gas-phase reaction Si(OCH₃)₄ + HCOOH → Si(OCH₃)₃(OCHO) + CH₃OH / transition-state theory with Eckart tunneling on PW6B95-D3(BJ)//ωB97X-D3(BJ) (remark: the same calculation in ωB97M-V missed its lab check on rates) / log10 of the rate constant in cm³ molecule⁻¹ s⁻¹ (100 °C, high-pressure limit) -21.6 / log10 of the rate constant in cm³ molecule⁻¹ s⁻¹ (200 °C, high-pressure limit) -20.4 / log10 of the rate constant in cm³ molecule⁻¹ s⁻¹ (300 °C, high-pressure limit) -19.5 / log10 of the rate constant in cm³ molecule⁻¹ s⁻¹ (400 °C, high-pressure limit) -18.8
isolated-molecule (gas-phase) reaction Ti(CH₃CH(CH₃)O)4 + HCl → Ti(CH₃CH(CH₃)O)3Cl + CH₃CH(CH₃)OH / transition-state theory with Eckart tunneling on ωB97M-V//ωB97X-D3(BJ) (remark: this method missed its lab check on rates; overstated, as the saddle lies below the reactants) / log10 of the rate constant in cm³ molecule⁻¹ s⁻¹ (100 °C, high-pressure limit) -10.3 / log10 of the rate constant in cm³ molecule⁻¹ s⁻¹ (200 °C, high-pressure limit) -11.0 / log10 of the rate constant in cm³ molecule⁻¹ s⁻¹ (300 °C, high-pressure limit) -11.5 / log10 of the rate constant in cm³ molecule⁻¹ s⁻¹ (400 °C, high-pressure limit) -11.8
the gas-phase protolysis Pt(CH3O)Cl(CO)2 + CH3OH → Pt(CH3O)2(CO)2 + HCl / transition-state theory with Eckart tunneling on PBE0-D3(BJ)//ωB97X-D3(BJ) (remark: the same calculation in ωB97M-V missed its lab check on rates; a lower saddle may exist) / log10 of the rate constant in cm³ molecule⁻¹ s⁻¹ (100 °C, high-pressure limit) -22.7 / log10 of the rate constant in cm³ molecule⁻¹ s⁻¹ (200 °C, high-pressure limit) -20.9 / log10 of the rate constant in cm³ molecule⁻¹ s⁻¹ (300 °C, high-pressure limit) -19.8 / log10 of the rate constant in cm³ molecule⁻¹ s⁻¹ (400 °C, high-pressure limit) -19.0
gas-phase reaction SiClF₂CH₃ + HF → SiClF₃ + CH₄ / transition-state theory with Eckart tunneling on PBE0-D3(BJ)//ωB97X-D3(BJ) (remark: the same calculation in ωB97M-V missed its lab check on rates) / log10 of the rate constant in cm³ molecule⁻¹ s⁻¹ (100 °C, high-pressure limit) -33.7 / log10 of the rate constant in cm³ molecule⁻¹ s⁻¹ (200 °C, high-pressure limit) -29.5 / log10 of the rate constant in cm³ molecule⁻¹ s⁻¹ (300 °C, high-pressure limit) -26.7 / log10 of the rate constant in cm³ molecule⁻¹ s⁻¹ (400 °C, high-pressure limit) -24.7